| Formula | Symmetry | System | Functional | Remark | Result |
|---|---|---|---|---|---|
| low quartz (silica) | - | defect pair of a H interstitial and C substituting for Si, charge -1 | r²SCAN | such values missed their lab check | initial-state O 1s core-level binding energy shift relative to the pristine crystal for an atom 4.1 Å from the defect center -1.38 eV; initial-state Si 2p core-level binding energy shift relative to the pristine crystal for an atom 4.3 Å from the defect center -0.87 eV; initial-state O 1s core-level binding-energy shift relative to the perfect crystal (single atom 4.5 Å from the defect center, lower value of the 2 inequivalent sites at that distance) -1.41 eV; initial-state O 1s core-level binding energy shift relative to the pristine crystal for an atom 4.5 Å from the defect center (higher value of 2 inequivalent site types at that distance) -0.95 eV; initial-state Si 2p core-level binding energy shift relative to the pristine crystal for an atom 5.9 Å from the defect center -0.88 eV |
| monoclinic HfO2 | P21/c | Si on Hf's site next to interstitial O, charge -2, on the O site with 3 Hf at 2.04 to 2.14 Å | r²SCAN | such values missed their lab check | initial-state O 1s core-level binding energy shift relative to the pristine crystal for an atom 3.3 Å from the defect center -1.09 eV; initial-state O 1s core-level binding energy shift relative to the pristine crystal for an atom 3.8 Å from the defect center -0.82 eV; initial-state O 1s core-level binding energy shift relative to the pristine crystal for an atom 4.0 Å from the defect center 0.15 eV; initial-state O 1s core-level binding energy shift relative to the pristine crystal for an atom 4.1 Å from the defect center -0.62 eV; initial-state O 1s core-level binding energy shift relative to the pristine crystal for an atom 4.4 Å from the defect center 0.22 eV; initial-state O 1s core-level binding energy shift relative to the pristine crystal for an atom 5.1 Å from the defect center 0.20 eV |
| monoclinic zirconia | P2₁/c, #14 | Se substituting for O, charge 0, on the O site with 3 Zr at 2.05 to 2.16 Å | r²SCAN | such values missed their lab check | initial-state O 1s core-level binding energy shift relative to the pristine crystal for an atom 2.7 Å from the defect center -0.19 eV; initial-state O 1s core-level binding-energy shift relative to the perfect crystal (single atom 2.8 Å from the defect center, lower value of the 2 inequivalent sites at that distance) -0.19 eV; initial-state O 1s core-level binding energy shift relative to the pristine crystal for an atom 2.8 Å from the defect center (higher value of 2 inequivalent site types at that distance) -0.04 eV; O 1s BE(defective) − BE(pristine), initial state only, 2-atom mean for the lower-valued of 2 kinds of site at 2.9 Å from the defect centre -0.09 eV; initial-state O 1s core-level binding energy shift relative to the pristine crystal for an atom 2.9 Å from the defect center (higher value of 2 inequivalent site types at that distance) 0.04 eV; initial-state O 1s core-level binding-energy shift relative to the perfect crystal (single atom 3.0 Å from the defect center, lower value of the 2 inequivalent sites at that distance) -0.14 eV |
| corundum (alumina) | - | P substituting for O, charge +1 | r²SCAN | such values missed their lab check | oxygen 1s initial-state chemical shift in binding energy, referenced to the perfect lattice, for the atom with the 4th highest value among 4 distinct kinds lying 2.9 Å from the centre of the defect 0.11 eV; initial-state O 1s core-level shift (CLS, binding-energy scale) from the perfect lattice for one atom in the shell 2.9 Å from the defect center, ranked 3rd of the shell's 4 site classes by decreasing value 0.30 eV; initial-state O 1s core-level binding energy shift relative to the pristine crystal for an atom 2.9 Å from the defect center (2nd highest value among 4 inequivalent site types at that distance) 0.36 eV; initial-state O 1s BE shift vs. pristine bulk (one atom at 2.9 Å from the defect center, highest-valued of 4 distinct environments there) 0.48 eV; initial-state O 1s core-level binding energy shift relative to the pristine crystal for an atom 3.0 Å from the defect center 0.48 eV; initial-state O 1s core-level binding energy shift relative to the pristine crystal for an atom 3.9 Å from the defect center 0.60 eV |
| IGZO (InGaZnO₄) | P2/m, #10 | defect pair of an O self-interstitial and Sn substituting for In, Ga and Zn ordered in rows, charge +1, on the In site with 6 O at 2.15 to 2.21 Å and the O site with 1 Ga at 1.94 Å and 3 In at 2.21 to 2.23 Å | r²SCAN | such values missed their lab check | initial-state O 1s core-level binding energy shift relative to the pristine crystal for an atom 1.0 Å from the defect center 2.06 eV; initial-state O 1s core-level binding energy shift relative to the pristine crystal for an atom 1.5 Å from the defect center 1.86 eV; initial-state O 1s core-level binding energy shift relative to the pristine crystal for an atom 2.1 Å from the defect center 0.84 eV; initial-state O 1s core-level binding energy shift relative to the pristine crystal for an atom 2.3 Å from the defect center 0.64 eV; ΔE_B(O 1s) relative to the perfect crystal (initial state, mean of 2 atoms 2.7 Å from the defect centre) 0.53 eV; initial-state O 1s core-level binding energy shift relative to the pristine crystal for an atom 2.8 Å from the defect center 0.28 eV |